[LDA] Ca4HfO12Sn3 in No. 2 (remark: doubtful): harmonic mean of the directional hole effective masses = 4.410 mₑ
[PBEsol] WMo5 in C2/m, (100) surface, 11.5 Å film: D(E) averaged from about 0.2 eV below to about 0.2 eV above EF = 0.764 states/eV per atom
[BLYP] TiTaO4 in I41md (remark: doubtful: it includes the strain energy of another functional's geometry): E_form = -3.0 eV atom⁻¹
[revTPSS] N2TaV in No. 187, neutral Ta vacancy, 36-atom cell (remark: doubtful: the average over energy may be far from the value at the Fermi level itself, and can even change the other way): D(E) averaged from about 0.4 eV below to about 0.4 eV above EF = 0.244 states/eV per atom
[PBEsol] Co2Si2Th in No. 139, Al-on-Si substitution, 1 in 10: a-axis lattice constant = 3.996 Å, cell length c = 9.618 Å, average bond length at the dopant site (5 nearest neighbors) = 2.408 Å, volume change per atom = 0.741 %
[PBEsol] Ga2La in No. 191: D(E) averaged from about 0.4 eV below to about 0.4 eV above EF = 0.578 states/eV per atom
[HSE06@PBE] BiSb3Sn2Te8 in No. 8, 2D sheet, 1 layer: theoretical lowest direct bandgap = 1.063 eV
[PET-OMat-S (machine-learned potential)] AlSiY in No. 63, neutral Al-on-Y antisite defect, 36-atom cell, from the pure elements: defect formation energy = 2.9 eV
[PBEsol] (1 0 0)-oriented ordered Zr0.5Ti0.5O2 surface in No. 51, 7.8 Å film: EA = 4.3 eV
[PBEsol] CN2Ti3 in No. 12: D(E) averaged from about 0.4 eV below to about 0.4 eV above EF = 0.346 states/eV per atom
[PBEsol] H2Li2O5Se in No. 4, Hg-on-Li substitution (site 1 of 2), 12.5% Hg: net magnetic moment of the simulation cell (spin only) = 1 Bohr magnetons
[PBEsol] HfTaC2 in P4/mmm: lowest optical phonon frequency at Γ (imaginary shown as negative) = 162.5 cm-1
[HSE06@PBE] (11-20)-oriented magnesium silicon nitride surface in No. 160, 6.2 Å film: theoretical band gap = 3.0 eV; vs lab value: bulk MgSiN2 (Pna21): band gap 5.6 eV (X-ray emission and absorption)
[PBEsol] RuW in No. 166: a-axis lattice constant = 2.748 Å, cell length c = 13.39 Å, mass per unit volume = 16.21 g/cm3, nearest-neighbor distance averaged over all atoms = 2.738 Å, shortest nearest-neighbor distance = 2.738 Å
[PBE] ordered V3Ge0.5Si0.5 in No. 200, neutral Si-on-Ge antisite defect, 32-atom cell, from the pure elements: defect formation energy = -0.5 eV
[LDA] (1 1 0)-oriented CoCuFe2 surface in No. 47, 8.3 Å film: D(E) averaged from about 0.2 eV below to about 0.2 eV above EF = 1.102 states/eV per atom, electron spin polarization in an energy window around EF = -59.02 %, largest local spin magnetic moment μ_spin = 2.648 Bohr magnetons